PdZr [Cmcm], r2SCAN-relaxed structure, a < c < b
functional: r2SCAN + Boltzmann transport with a constant mean free path
remark: this method missed its lab check; the lattice has imaginary phonons at 295 K in one or more functionals
ordinary weak-field Hall coefficient at 295 K (negative if electron-like) (field along a): -3.99 ×10⁻¹⁰ m³/C
ordinary weak-field Hall coefficient at 295 K (negative if electron-like) (field along b): 1.11 ×10⁻¹⁰ m³/C
ordinary weak-field Hall coefficient at 295 K (negative if electron-like) (field along c): -3.52 ×10⁻¹⁰ m³/C
ordinary weak-field Hall coefficient at 295 K (negative if electron-like) (averaged over directions): -2.13 ×10⁻¹⁰ m³/C

CaCu4In [F-43m], r2SCAN lattice parameters and atomic positions
functional: PBEsol + Boltzmann transport with a constant relaxation time
remark: the same calculation in r2SCAN missed its lab check on Hall coefficients for a constant mean free path; the mean Hall coefficient's sign depends on the scattering that is assumed
ordinary weak-field Hall coefficient at 295 K (negative if electron-like): -0.199 ×10⁻¹⁰ m³/C

stumpflite (PtSb), r2SCAN lattice parameters and atomic positions
functional: PBEsol + Boltzmann transport with a constant relaxation time
remark: the same calculation in r2SCAN missed its lab check on Hall coefficients for a constant mean free path
ordinary weak-field Hall coefficient at 295 K (negative if electron-like) (field along a): -0.223 ×10⁻¹⁰ m³/C
ordinary weak-field Hall coefficient at 295 K (negative if electron-like) (field along c): -1.66 ×10⁻¹⁰ m³/C
ordinary weak-field Hall coefficient at 295 K (negative if electron-like) (averaged over directions): -0.702 ×10⁻¹⁰ m³/C

Cu4Ti [Pnma], r2SCAN-optimized geometry with lattice parameters b < a < c
functional: LAK + Boltzmann transport with a constant mean free path
remark: the same calculation in r2SCAN missed its lab check; a component's sign depends on the scattering that is assumed
ordinary weak-field Hall coefficient at 295 K (negative if electron-like) (field along a): -0.847 ×10⁻¹⁰ m³/C
ordinary weak-field Hall coefficient at 295 K (negative if electron-like) (field along b): 0.400 ×10⁻¹⁰ m³/C
ordinary weak-field Hall coefficient at 295 K (negative if electron-like) (field along c): 0.380 ×10⁻¹⁰ m³/C
ordinary weak-field Hall coefficient at 295 K (negative if electron-like) (averaged over directions): -0.022 ×10⁻¹⁰ m³/C

LuOs2Si2 [I4/mmm], r2SCAN lattice parameters and atomic positions
functional: r2SCAN + SOC + Boltzmann transport with a constant relaxation time
remark: the same calculation in r2SCAN missed its lab check on Hall coefficients for a constant mean free path
ordinary weak-field Hall coefficient at 295 K (negative if electron-like) (field along a): 1.27 ×10⁻¹⁰ m³/C
ordinary weak-field Hall coefficient at 295 K (negative if electron-like) (field along c): 1.50 ×10⁻¹⁰ m³/C
ordinary weak-field Hall coefficient at 295 K (negative if electron-like) (averaged over directions): 1.35 ×10⁻¹⁰ m³/C

InLuPd [P-62m], r2SCAN lattice parameters and atomic positions
functional: PBEsol + Boltzmann transport with a constant mean free path
remark: the same calculation in r2SCAN missed its lab check; the mean Hall coefficient's sign depends on the scattering that is assumed; so anisotropic that a polycrystal's value can lie far from the mean
ordinary weak-field Hall coefficient at 295 K (negative if electron-like) (field along a): 1.59 ×10⁻¹⁰ m³/C
ordinary weak-field Hall coefficient at 295 K (negative if electron-like) (field along c): -4.19 ×10⁻¹⁰ m³/C
ordinary weak-field Hall coefficient at 295 K (negative if electron-like) (averaged over directions): -0.336 ×10⁻¹⁰ m³/C

CrB-type vanadium monoboride, axis convention c < a < b
functional: RPBE + Boltzmann transport with electron-phonon scattering
remark: the same calculation in r2SCAN missed its lab check on Hall coefficients for a constant mean free path
ordinary weak-field Hall coefficient at 295 K (negative if electron-like) (field along a): -6.83 ×10⁻¹⁰ m³/C
ordinary weak-field Hall coefficient at 295 K (negative if electron-like) (field along b): -2.06 ×10⁻¹⁰ m³/C
ordinary weak-field Hall coefficient at 295 K (negative if electron-like) (field along c): -8.60 ×10⁻¹⁰ m³/C
ordinary weak-field Hall coefficient at 295 K (negative if electron-like) (averaged over directions): -5.83 ×10⁻¹⁰ m³/C
phonon-limited Hall mobility at 295 K (from the means over directions): 57 cm²/(V s)

tetragonal yttrium dicarbide [I4/mmm], r2SCAN lattice parameters and atomic positions
functional: LAK + Boltzmann transport with a constant mean free path
remark: the same calculation in r2SCAN missed its lab check
ordinary weak-field Hall coefficient at 295 K (negative if electron-like) (field along a): -2.64 ×10⁻¹⁰ m³/C
ordinary weak-field Hall coefficient at 295 K (negative if electron-like) (field along c): -2.05 ×10⁻¹⁰ m³/C
ordinary weak-field Hall coefficient at 295 K (negative if electron-like) (averaged over directions): -2.44 ×10⁻¹⁰ m³/C

HfMoSi [Pnma], r2SCAN-optimized geometry with lattice parameters b < a < c
functional: LAK + Boltzmann transport with a constant mean free path
remark: the same calculation in r2SCAN missed its lab check; a component's sign depends on the scattering that is assumed
ordinary weak-field Hall coefficient at 295 K (negative if electron-like) (field along a): 2.88 ×10⁻¹⁰ m³/C
ordinary weak-field Hall coefficient at 295 K (negative if electron-like) (field along b): -5.20 ×10⁻¹⁰ m³/C
ordinary weak-field Hall coefficient at 295 K (negative if electron-like) (field along c): 3.87 ×10⁻¹⁰ m³/C
ordinary weak-field Hall coefficient at 295 K (negative if electron-like) (averaged over directions): 0.517 ×10⁻¹⁰ m³/C

CuP2Y [P4/nmm], r2SCAN lattice parameters and atomic positions
functional: PBEsol + Boltzmann transport with a constant relaxation time
remark: the same calculation in r2SCAN missed its lab check on Hall coefficients for a constant mean free path; the mean Hall coefficient's sign depends on the scattering that is assumed; so anisotropic that a polycrystal's value can lie far from the mean
ordinary weak-field Hall coefficient at 295 K (negative if electron-like) (field along a): -4.92 ×10⁻¹⁰ m³/C
ordinary weak-field Hall coefficient at 295 K (negative if electron-like) (field along c): 0.413 ×10⁻¹⁰ m³/C
ordinary weak-field Hall coefficient at 295 K (negative if electron-like) (averaged over directions): -3.15 ×10⁻¹⁰ m³/C

PdSb3Zr2 [P-4m2], r2SCAN lattice parameters and atomic positions
functional: r2SCAN + Boltzmann transport with a constant mean free path
remark: this method missed its lab check; a component's sign depends on the scattering that is assumed; the bands' parts of the mean Hall coefficient nearly cancel, so unequal scattering could change even its sign; so anisotropic that a polycrystal's value can lie far from the mean
ordinary weak-field Hall coefficient at 295 K (negative if electron-like) (field along a): 3.82 ×10⁻¹⁰ m³/C
ordinary weak-field Hall coefficient at 295 K (negative if electron-like) (field along c): 1.22 ×10⁻¹⁰ m³/C
ordinary weak-field Hall coefficient at 295 K (negative if electron-like) (averaged over directions): 2.95 ×10⁻¹⁰ m³/C

B2 AlIr [Pm-3m]
functional: r2SCAN + Boltzmann transport with electron-phonon scattering
remark: this method missed its lab check on Hall coefficients for a constant mean free path
ordinary weak-field Hall coefficient at 295 K (negative if electron-like): 2.70 ×10⁻¹⁰ m³/C
phonon-limited Hall mobility at 295 K: 86 cm²/(V s)

KNb4O5F [P4/mmm], r2SCAN structure
functional: r2SCAN + Boltzmann transport with a constant mean free path
remark: this method missed its lab check; a component's sign depends on the scattering that is assumed; so anisotropic that a polycrystal's value can lie far from the mean
ordinary weak-field Hall coefficient at 295 K (negative if electron-like) (field along a): -3.38 ×10⁻¹⁰ m³/C
ordinary weak-field Hall coefficient at 295 K (negative if electron-like) (field along c): -3.55 ×10⁻¹⁰ m³/C
ordinary weak-field Hall coefficient at 295 K (negative if electron-like) (averaged over directions): -3.44 ×10⁻¹⁰ m³/C

BaGe3Pd [I4mm], r2SCAN lattice parameters and atomic positions
functional: LAK + Boltzmann transport with a constant relaxation time
remark: the same calculation in r2SCAN missed its lab check on Hall coefficients for a constant mean free path; the mean Hall coefficient's sign depends on the scattering that is assumed
ordinary weak-field Hall coefficient at 295 K (negative if electron-like) (field along a): 2.09 ×10⁻¹⁰ m³/C
ordinary weak-field Hall coefficient at 295 K (negative if electron-like) (field along c): 2.90 ×10⁻¹⁰ m³/C
ordinary weak-field Hall coefficient at 295 K (negative if electron-like) (averaged over directions): 2.36 ×10⁻¹⁰ m³/C

Ga3Nb5 [I4/mcm], r2SCAN lattice parameters and atomic positions
functional: LAK + Boltzmann transport with a constant mean free path
remark: the same calculation in r2SCAN missed its lab check; a component's sign depends on the scattering that is assumed; may not be converged; so anisotropic that a polycrystal's value can lie far from the mean
ordinary weak-field Hall coefficient at 295 K (negative if electron-like) (field along a): 2.06 ×10⁻¹⁰ m³/C
ordinary weak-field Hall coefficient at 295 K (negative if electron-like) (field along c): 2.02 ×10⁻¹⁰ m³/C
ordinary weak-field Hall coefficient at 295 K (negative if electron-like) (averaged over directions): 2.04 ×10⁻¹⁰ m³/C

hexagonal Ge3Nb5, r2SCAN lattice parameters and atomic positions
functional: LAK + Boltzmann transport with a constant mean free path
remark: the same calculation in r2SCAN missed its lab check; the mean Hall coefficient's sign depends on the scattering that is assumed
ordinary weak-field Hall coefficient at 295 K (negative if electron-like) (field along a): 7.96 ×10⁻¹⁰ m³/C
ordinary weak-field Hall coefficient at 295 K (negative if electron-like) (field along c): -11.9 ×10⁻¹⁰ m³/C
ordinary weak-field Hall coefficient at 295 K (negative if electron-like) (averaged over directions): 1.35 ×10⁻¹⁰ m³/C